First-principles data

crystal & symmetry & case & theory & remark & result \\
\hline
aluminum (Al) & Fm$\bar{3}$m, no. 225 & H-H pair (interstitial H), 108-site supercell, 3.61 Å apart, sharing 1 host neighbour, each H beside 4 Al & PBEsol on rescaled r²SCAN geometries & not checked against measurements & binding energy E$_{b}$ (positive values indicate an attractive interaction) -0.023 eV \\
Ca adatom on a free-standing 1H-WSe$_{2}$ monolayer containing a single top-layer Se vacancy & - & - & r²SCAN+rVV10 & this method missed its lab check & binding energy at the most stable site, relative to the free atom (positive = bound) 3.50 eV; energy at the top of the pass-through barrier, relative to the atom far from the sheet 2.69 eV; adsorption energy at the most stable site relative to bulk Ca, negative if more stable than the bulk -1.26 eV; formation energy of the pass-through transition state, referenced to bulk Ca 4.93 eV; energy at the most stable site relative to an adatom on the pristine sheet -2.53 eV; relative energy of the pass-through transition state (zero: adatom on pristine sheet) 3.66 eV \\
Ru & P63/mmc & C-S pair (interstitial C and S on Ru's site), 96-site supercell & r²SCAN & not checked against measurements; the interaction reaches far, so further shells and periodic images may matter & binding energy E$_{b}$ in the most energetically favorable arrangement identified (positive values indicate attraction) 0.586 eV \\
iridium (Ir) & Fm$\bar{3}$m, no. 225 & Al-F pair (Al on Ir's site and F off-centre on a vacant Ir site), 108-site supercell, 4.23 Å apart, on lattice sites 3.85 Å apart, sharing no host neighbours, F beside 3 Ir & r²SCAN & this method missed its lab check on indium's pairs in Cu and Ag; may include binding to the vacancy beside F & binding energy E$_{b}$ (positive values indicate an attractive interaction) -0.177 eV \\
Mo & Im-3m & Si-F pair (Si on Mo's site and F off-centre on a vacant Mo site), 108-site supercell, 2.65 Å apart, on lattice sites 2.73 Å apart, sharing no host neighbours, F beside 4 Mo & RPBE on rescaled r²SCAN geometries & the same calculation in r2SCAN missed its lab check on indium's pairs in Cu and Ag; may include binding to the vacancy beside F & binding energy E$_{b}$ (positive values indicate an attractive interaction) 0.310 eV \\
rhodium (Rh) & Fm$\bar{3}$m, no. 225 & C-N pair (interstitial C and interstitial N), 108-site supercell, 2.88 Å apart, sharing 2 host neighbours, C beside 6 Rh, N beside 6 Rh & RPBE on rescaled r²SCAN geometries & not checked against measurements & binding energy E$_{b}$ (positive values indicate an attractive interaction) -0.201 eV \\
InSe monolayer, free-standing, with one top-side Se point vacancy and one Cd atom & - & - & rev-vdW-DF2 on r²SCAN+rVV10 geometries & the same calculation in r2SCAN+rVV10 missed its lab check; a lower state that displaces an atom of the sheet isn't counted & binding energy at the most stable site, relative to the free atom (positive = bound) 0.24 eV; energy at the most stable site relative to an adatom on the pristine sheet -0.09 eV \\